PBEsol on r2SCAN+rVV10 geometries run on a shorted capacitor of wurtzite Al0.67Sc0.33N (0001) between Mo(110) electrodes, 8 cation planes thick, ordered alloy with zigzag chains of the rarer cation, bcc Mo strained to fit the film, single domain, with Ti in place of the metal of the electrode's first plane at its top interface, polarized away from the top interface (remark: the same calculation in HSE06 missed its lab check) finished: Schottky barrier for electrons Φ_Bn (P away from the contact) = 0.36 eV, electron SBH at the interface on the head side of the polarization vector = 1.22 eV, depth of the valence-band maximum below the electrode Fermi level (P away from the interface) = 2.52 eV, hole barrier height for polarization directed toward the interface = 1.67 eV
rev-vdW-DF2//r2SCAN+rVV10 run on OH on the (0001) face of α-quartz SiO2 with 9.7 F per nm², molecularly adsorbed at 0.70 per nm² (remark: not checked against measurements) finished: ΔE_ads (negative means binding) = -0.22 eV
rev-vdW-DF2 run on Ni(acac)2 adsorbed on Al-terminated Ni2Al3(10-11), acac: acetylacetonate (remark: this method missed its lab check) finished: binding energy to the surface (negative if bound) = -5.51 eV, formation energy (reference phases: Ni(s), CH4(g), H2O(g), H2(g)) = 5.64 eV
r2SCAN+rVV10 run on bulk diffusion of H in Ru (remark: the same calculation in r2SCAN missed its lab check) finished: migration energy of the H interstitial = 0.54 eV
DFT-HSE06 run on monoclinic hafnium dioxide, (Ti_Hf–Zr_Hf) defect complex, charge -2, spin 1, about C1 symmetry, nucleus: O with 1 Zr at 1.96 Å, 1 Hf at 2.05 Å and 1 Ti at 2.14 Å, 2.14 Å from the atom with the most spin finished: integrated p spin density inside the atomic PAW sphere = -0.004 electrons
PBE0-D3(BJ)//ωB97X-D3(BJ) run on gas-phase conversion of MoF6 to Mo(SiCl3)F5 via silylation by Si2Cl6 with release of SiCl3F (remark: not checked against measurements) finished: molar reaction enthalpy Δ_rH at T = 298 K = -42.3 kJ mol⁻¹
DFT-r2SCAN run on AlAs (F-43m), in biaxial tension in (111), equal strains in the plane, free along its normal finished: in-plane Cauchy stress (σ_1 + σ_2)/2 under 24% biaxial strain = 14.4 GPa, in-plane Cauchy stress (σ_1 + σ_2)/2 under 26% biaxial strain = 14.1 GPa
rev-vdW-DF2 run on cyclo[CCHCHCHCH]/C54-TiSi2(131), Si/Ti termination, axes a < b < c finished: q_ads (Bader) = -1.17 e, ΔΦ upon adsorption (1 adsorbate per 1.11 nm²) = -0.13 eV, top harmonic vibrational frequency of the adsorbed species = 3140 cm-1
DFT-HSE06 run on tellurium-I, Zn_i defect (remark: an unsure finite-size correction; a lower state may be missing; spin-orbit coupling matters here, and is left out; this method missed its lab check) finished: (0/+2) defect level below the bottom of the conduction band = 0.24 eV
rev-vdW-DF2 run on reaction Ni(CH2CHCH2)(Cp)* → Ni(CH2CHCH2)* + (Cp)* on Al/Ni-terminated NiAl(110) precovered with 12.8 Al per nm², in-plane cell area 0.94 nm² (remark: this method puts whole depositions too far uphill; the surface itself rearranges) finished: energy change of the surface reaction, each species adsorbed on its own = -1.07 eV
DFT-HSE06 run on monoclinic Al7BN8 (Cm, no. 8), Cd_B defect, chemically ordered alloy (remark: a charge may not be stable; not checked against measurements) finished: maximum stable charge state, q_max = 1 e
optB88-vdW//rev-vdW-DF2 run on the reaction Si3H8* → SiH3SiHSiH3* + H* on Si-terminated tetragonal WSi2(112) precovered with 4.0 N(CH3)2 per nm², 1.24 nm² cell (remark: not checked against measurements) finished: energy change of the surface reaction, each species adsorbed on its own = -0.29 eV
r2SCAN (VASP) run on cubic boron monoarsenide (F-43m, no. 216), substitutional Ga solute on the B site at a coherent (111) twin boundary, twinned by rotation, not reflection, net charge 0 finished: V_rel (far from the fault) = 15.6 Å^3
r2SCAN+rVV10 run on wurtzite ZnO with Ca on 25% of the cation sites, (0001) film at +2% biaxial strain, one quasi-random Zn36Ca12O48 cell, single domain (remark: not checked against measurements) finished: piezoelectric tensor element e33 = 1.95 C/m², piezoelectric tensor element e31 = -0.52 C/m², piezoelectric tensor element e15 = -0.35 C/m², effective piezoelectric stress coefficient e31,f of a clamped film = -2.00 C/m²
DD-r2SCAN run on zinc blende carborundum, Zn_Si defect, spin-polarized, total moment 3 μB at charge state +1 and 2 μB at charge state 0 (remark: such values missed their lab check) finished: photoluminescence linewidth at 0 K for recombination of a conduction-band electron with the defect in charge state +1 = 0.35 eV
HSE06 ΔSCF on r2SCAN geometries run on amorphous In-Ga-Zn oxide (In:Ga:Zn = 2:1:2), O atom (neighbours Zn at 1.95 Å (which has 4 O), Zn at 2.00 Å (4 O), Zn at 2.05 Å (5 O), In at 2.34 Å (5 O); 2.66 Å from the defect) at an O vacancy holding one H (charge -1; as H on metal; the missing O was bonded to 1 In, 1 Ga and 1 Zn; nearest metals Ga at 1.8 Å, Zn at 1.9 Å, Zn at 2.5 Å, In at 2.7 Å and Ga at 3.6 Å) (remark: not checked against measurements; a learned potential made the glass; it may ionize in a larger cell; metals trap two of the electrons, and in HSE06 such forms are almost never as stable as charge +1; without the cell's charged background, about 0.2 eV higher per unit of positive charge) finished: XPS chemical shift ΔE_b of the O 1s level relative to its mean in the defect-free film = -0.73 eV
r2SCAN+rVV10 run on otherwise clean Ge(001)-(2×1) surface, reaction SiH2Cl* → SiHCl* + H* (decomposition of an adsorbed fragment; the group's H moves to a surface Ge atom that is two bonds from its site, and its Si atom bonds to a surface Ge atom that is two bonds from its site) at the two atoms of one dimer (Ge-SiH2Cl and Sn-Cl), A = 2.56 nm² per surface cell (remark: not checked against measurements; a state with two lone dangling bonds may have a lower, spin-polarized form; the reference surface relaxed to a lower form) finished: energy change of the reaction = 0.22 eV
DFT-r2SCAN run on grain-boundary Si in fcc Al, S11 (332)[1-10] symmetric tilt boundary, one segregated atom for every 1.12 nm² of boundary (remark: this method missed its lab check) finished: E_seg at the most favorable segregation site, relative to a substitutional site in bulk Al (negative if bound) = -0.32 eV
r2SCAN ΔSCF run on CuAu-I ordered InGaAs2 (P-4m2, no. 115), (S_As–v_In) defect complex, In and Ga in alternate (001) planes (the real alloy is mostly random), charge -2, atom: S with 2 Ga at 2.39 Å and 1 In at 2.58 Å, part of the defect (remark: such values missed their lab check, which had only other elements; one k-point can split like atoms by about 0.3 eV) finished: ΔE_B(S 2p) relative to S_As (q = +1) = -1.06 eV, initial-state contribution to the S 2p core-level shift relative to substitutional S on the As site in charge state +1 = -1.19 eV, core-hole screening contribution to the S 2p binding-energy shift with respect to substitutional S_As with charge +1 = 0.13 eV
transition-state theory on r2SCAN+rVV10 run on amorphous InGaZnO4 with 6.9 × 10¹⁴ OH groups/cm², reaction O-SiMe2(NMe2)* + H2O → O-SiMe2(OH)* + HNMe2 (co-reactant's ligand exchange; following O-H* + SiMe2(NMe2)2 → O-SiMe2(NMe2)* + HNMe2; the grafted Si is bonded to one O of the surface), in-plane supercell area of 1.16 nm² (remark: this method missed its lab check on barriers; a higher saddle may lie on the way; one patch of a glass that a learned potential made) finished: log10(r/s⁻¹) per free site from the gas at 1 Torr and 100 °C = -0.8, log10(r/s⁻¹) per free site from the gas at 1 Torr and 200 °C = -0.4, log10(r/s⁻¹) per free site from the gas at 1 Torr and 300 °C = -0.1, log10(r/s⁻¹) per free site from the gas at 1 Torr and 400 °C = 0.2, log10(k/s⁻¹) for barrier crossing from an intermediate at 100 °C = 0.1, log10(k/s⁻¹) for barrier crossing from an intermediate at 200 °C = 2.7
RPBE//rev-vdW-DF2 run on reaction Rh(Me-amd)(CO)2(g) → Rh(s) + CH3NC(CH3)NCH2(g) + 2 CO(g) + 1/2 H2(g), Me-amd: N,N'-dimethylacetamidinate (remark: this method missed its lab check, putting depositions too far uphill) finished: electronic contribution to the reaction energy = 2.40 eV, Δ_rG at 200 °C, p_i = 1 bar for every gas = 0.48 eV, Δ_rG at 300 °C, p_i = 1 bar for every gas = 0.14 eV, Δ_rG at 400 °C, p_i = 1 bar for every gas = -0.20 eV
DFT-PBEsol run on zinc-blende GaN doped with 18.8% Ca on the cation sublattice and compensated by 6.25% vacancies on the N sublattice, fully relaxed, single Ga39Ca9N45 SQS (remark: not checked against measurements) finished: ΔE relative to wurtzite = 74.2 meV per formula unit
rev-vdW-DF2 run on GaSe 4-layer slab, AbbA/BccB/CbbC/AccA stacking, anion positions in capital letters, lowest atomic plane first (remark: not checked against measurements; sensitive to the choice of valence shells) finished: separation of the closest atomic planes of layers 1 and 2 (numbered bottom to top) = 3.205 Å, separation of the closest atomic planes of layers 2 and 3 (numbered bottom to top) = 3.242 Å, separation of the closest atomic planes of layers 3 and 4 (numbered bottom to top) = 3.205 Å
HISS run on monoclinic ZrO2 (P21/c), Mn on Zr's site, net spin 1 μB at charge +2 and 2 μB at charge +1 (remark: the spin is unsure; may be a broken-symmetry spin state; such values missed their lab check) finished: vertical optical emission energy, conduction band to defect, charge +2 before capture = 3.89 eV
HSE06-D3(BJ)//r2SCAN+rVV10 run on otherwise H-terminated Ge(001)-(2×1), reaction SiH2Br2(g) → SiH2Br* + Br* (dissociative adsorption) at the two atoms of one dimer (bare Ge and bare Ge), A = 2.56 nm² per surface cell (remark: not checked against measurements) finished: binding energy before reaction (negative if bound) = -0.62 eV, overall reaction energy, from the separated reactants to the product = -1.99 eV
optB88-vdW//rev-vdW-DF2 run on SiH2Cl2(ad) → SiH2Cl(ad) + Cl(ad) on NiSi(111) (Ni/Si-terminated) with dmap precoverage 1.9 nm⁻², 1.54 nm² cell, dmap: 1-dimethylamino-2-propoxide (remark: the same calculation in rev-vdW-DF2 missed its lab check on clean surfaces' barriers; the layer has a lower arrangement that the search missed; the barrier may be too high, as the path starts above the reactants' lowest state; only an estimate, as no saddle converged) finished: activation energy of the reverse reaction from the separately adsorbed products = 1.96 eV, apparent activation energy relative to the gas-phase reactant = 0.14 eV
DFT-r2SCAN run on amorphous-phase Ga2O3, O atom (bonded to 3 Ga; 2.39 Å from the defect) at an O vacancy (charge 0; the missing O was bonded to 4 Ga; nearest metals Ga at 1.2 Å, Ga at 1.7 Å, Ga at 2.2 Å, Ga at 2.5 Å and Ga at 3.5 Å) (remark: not checked against measurements; a learned potential made the glass; with the core hole its sign may differ) finished: ΔE_B(O 1s, initial state) with respect to the pristine-film O average = -0.19 eV, defect-induced initial-state shift in the O 1s binding energy of the same atom = 0.31 eV
ωB97M-V/C-PCM//B3LYP-D4 run on Ge-Ge scission by NH2O⁻(aq) (Ge model cluster: GeH(GeH3)(OH)-GeH3), microsolvated by 3 extra waters, 1 mol/L etchant, associative route (remark: this method missed its lab check; no saddle was found, so a constrained structure stands in for it) finished: free energy of the Ge–O bond-forming transition state TS1 relative to the isolated reactants at 25 °C = 30.4 kJ mol⁻¹
DFT (LDA) run on bilayer of MoSiGeN4 (N-Ge-N-Mo-N-Si-N from the bottom) on MoSi2N4 sliding from AbBcBbA BcCaCcB to AbBcBbA CaAbAaC stacking, stacking written from the bottom layer up, anion sites capitalized, lattice mismatch fully accommodated by strain (remark: not checked against measurements) finished: peak interlayer shear stress (out of AbBcBbA BcCaCcB stacking) = 530 MPa
rev-vdW-DF2//r2SCAN+rVV10 run on CO adsorbed at the bare (1-102) face of α-Al2O3, molecularly adsorbed at 0.82 per nm² finished: ΔE_ads (negative means binding) = -0.65 eV
DFT-PBEsol run on A-type lanthanum(III) oxide, Au_i defect, at the lowest point of the migration energy curve (remark: a rival form or path lies close; not checked against measurements) finished: minimum eigenvalue of the elastic dipole tensor P(q = +1), electron chemical potential at the VBM (positive for a defect that expands the host) = 13.1 eV, second-largest principal value of the elastic dipole tensor P_ij at q = +1 with the Fermi level at the valence band edge (positive sign for expansion) = 14.9 eV, highest principal component of the elastic dipole tensor, P_max (charge state +1, Fermi level at the valence band maximum, positive for expansion of the host) = 30.6 eV
DFT-HSE06 run on h-boron nitride, (O_N–v_B) defect complex, at the measured lattice, charge -1, spin 1/2, about C2v symmetry, nucleus: N with 2 B at 1.39 to 1.40 Å, with the most spin, mean of 2 alike finished: ¹⁴N isotropic hyperfine coupling constant = 101 MHz, ¹⁴N anisotropic hyperfine constant b (A∥ = a + 2b) = 22.1 MHz, ¹⁴N quadrupole coupling constant e²qQ/h = -0.80 MHz, asymmetry parameter η = 0.79, site spin magnetisation (Voronoi-cell integration) = 0.446 electrons, net s-electron spin within the atom's projector augmented-wave sphere = 0.040 electrons